{"formula": "bare TaN(100), cubic phase, distorted", "case": "reaction SiMe2(NMe2)2 → SiMe2(NMe2)* + NMe2* (SiMe2(NMe2)2 = bis(dimethylamino)dimethylsilane), A = 1.54 nm² per cell", "xc": "r²SCAN+rVV10", "remark": "this method missed its lab check on barriers; a structure isn't fully relaxed; the ideal slab's distortion is peculiar to this cell", "energy barrier with respect to the adsorbed state [eV]": 0.09, "ΔE‡ relative to the separated reactants [eV]": -2.43}
{"formula": "Ge(100)-(2×1) with H-Ge-Ge-H surface dimers (one H per dimer atom)", "case": "reaction MoO2Cl2 → MoO2Cl* + Cl*, A = 1.28 nm² per cell", "xc": "rev-vdW-DF2//r²SCAN+rVV10", "remark": "r2SCAN+rVV10 missed its lab check on barriers; a lower path may exist", "energy barrier with respect to the adsorbed state [eV]": 1.54, "ΔE‡ relative to the separated reactants [eV]": 1.16}
{"formula": "pristine W(110)", "case": "reaction Hf(NMe2)4 → C8H23HfN4* + H* (by C-H scission; Hf(NMe2)4 = tetrakis(dimethylamido)hafnium) at a full inhibitor layer of pentanenitrile (bound by BuCN → C5H8N* + ½ H2; 2.7 per nm²), less one molecule per cell,, A = 1.48 nm² per cell", "xc": "rev-vdW-DF2//r²SCAN+rVV10", "remark": "not checked against measurements; an unconfirmed saddle; its electronic state is in doubt", "energy barrier with respect to the adsorbed state [eV]": 0.55}
{"formula": "pristine Cu(110)", "case": "reaction C5H14NSi* → CH2* + C4H12NSi* at a full inhibitor layer of (dimethylamino)trimethylsilane (bound by SiMe3(NMe2) → SiC5H14N* + ½ H2; 1.9 per nm²), A = 1.08 nm² per cell", "xc": "r²SCAN+rVV10", "remark": "this method missed its lab check on layers' densities and losses; the saddle may be that of another motion", "activation energy Ea [eV]": 1.41}
{"formula": "F/NH-terminated amorphous Si3N4 (4.3 F nm⁻², 4.3 NH nm⁻²)", "case": "reaction Hf(OtBu)4 → Hf(OtBu)3* + OtBu* (opening one of the surface's Si-N bonds; Hf(OtBu)4 = tetrakis(tert-butoxo)hafnium), A = 1.16 nm² per cell", "xc": "rev-vdW-DF2//r²SCAN+rVV10", "remark": "r2SCAN+rVV10 missed its lab check on barriers; a higher saddle may lie on the way; crowded by its periodic images; its edge-sharing tetrahedra may be unusually reactive; one patch of a glass that a learned potential made; the slab has a lower form", "energy barrier with respect to the adsorbed state [eV]": 0.65, "ΔE‡ relative to the separated reactants [eV]": -0.44}
{"formula": "OH-terminated wz-CoO(0001), 5.7 bridge-bonded OH per nm², a model for cobalt's native oxide", "case": "reaction RuCpEt(CO)2 → Ru(C5H5)Et(CO)* + CO (RuCpEt(CO)2 = dicarbonyl(cyclopentadienyl)(ethyl)ruthenium), A = 1.40 nm² per cell", "xc": "rev-vdW-DF2//r²SCAN+rVV10", "remark": "r2SCAN+rVV10 missed its lab check on barriers; a higher saddle may lie on the way; this method nearly closes the oxide's gap", "energy barrier with respect to the adsorbed state [eV]": 1.50, "ΔE‡ relative to the separated reactants [eV]": 0.97}
{"formula": "amorphous Ta2O5 at an OH density of 4.7 nm⁻², with the O-Ru(C5H5)(CO)2* product of RuCpEt(CO)2 + O-H* → O-Ru(C5H5)(CO)2* + C2H6", "case": "reaction Ru(C5H5)(CO)2* + H2 → RuH(CO)2* + CpH, A = 1.27 nm² per cell", "xc": "optB88-vdW//r²SCAN+rVV10", "remark": "not checked against measurements; a higher saddle may lie on the way; one patch of a glass that a learned potential made; the slab has a lower form", "energy barrier with respect to the adsorbed state [eV]": 1.42, "ΔE‡ relative to the separated reactants [eV]": 1.31}
{"formula": "amorphous Al2O3 surface with an OH density of 7.2 nm⁻²", "case": "reaction C6H15Si* + H2 → C6H16Si + H* at a full inhibitor layer of butyl(dimethylamino)dimethylsilane (bound by SiMe2(nBu)(NMe2) + H* → SiC6H15* + C2H7N; 2.7 per nm²), A = 1.11 nm² per cell", "xc": "ωB97M-V//r²SCAN+rVV10", "remark": "r2SCAN+rVV10 missed its lab check on layers' densities and losses; one patch of a glass that a learned potential made; the slab has a lower form", "energy barrier with respect to the adsorbed state [eV]": 2.48, "ΔE‡ relative to the separated reactants [eV]": 2.34, "energy change of reaction from isolated reactants to adsorbed products [eV]": 1.02, "net reaction energy with reactants and products at infinite separation [eV]": 1.79, "product desorption energy [eV]": 0.77}
{"formula": "GaN(0001) with θ(OH) = 0.75 and θ(H2O) = 0.25 per top-layer Ga atom", "case": "reaction O-H* + HfCl4 → O-HfCl3* + HCl, A = 1.05 nm² per cell", "xc": "r²SCAN+rVV10", "remark": "this method missed its lab check on barriers; a lower path may exist; includes a surface proton's move; other bonds change too; the polar slab has an unscreened field; the slab has a lower form", "energy barrier with respect to the adsorbed state [eV]": 0.31}
{"formula": "non-crystalline HfO2 with 6.7 OH nm⁻², on which O-H* + MoO2Br2 → O-MoO2Br* + HBr has taken place", "case": "reaction MoO2Br* + H2 → MoHOBr(OH)*, A = 1.19 nm² per cell", "xc": "ωB97M-V//r²SCAN+rVV10", "remark": "not checked against measurements; one patch of a glass that a learned potential made", "energy barrier with respect to the adsorbed state [eV]": 1.55, "ΔE‡ relative to the separated reactants [eV]": 1.40, "energy change of reaction from isolated reactants to adsorbed products [eV]": 0.31}
{"formula": "α-cristobalite SiO2(101) at a coverage of 4.9 Cl nm⁻²", "case": "reaction Cl* + Hf(NEtMe)4 → NEtMe* + HfCl(NEtMe)3 (Hf(NEtMe)4 = tetrakis(ethylmethylamido)hafnium), A = 1.63 nm² per cell", "xc": "optB88-vdW//r²SCAN+rVV10", "remark": "r2SCAN+rVV10 missed its lab check on barriers; a lower path may exist", "energy barrier with respect to the adsorbed state [eV]": 0.92, "ΔE‡ relative to the separated reactants [eV]": -0.06}
{"formula": "amorphous WO3 with 4.1 OH per nm² (a model of tungsten's native oxide), carrying the product of Ru(PhEt)(Et-chd) → Ru(PhEt)* + Et-chd", "case": "reaction Ru(PhEt)* + H2 → RuH(PhEt)* + H* (with that H on an atom that held the fragment), A = 1.46 nm² per cell", "xc": "HSE06-D3(BJ)//r²SCAN+rVV10", "remark": "not checked against measurements; a lower path may exist; its electronic state is in doubt; one patch of a glass that a learned potential made; the precursor's own reaction is doubtful", "energy barrier with respect to the adsorbed state [eV]": 0.72, "ΔE‡ relative to the separated reactants [eV]": 0.60}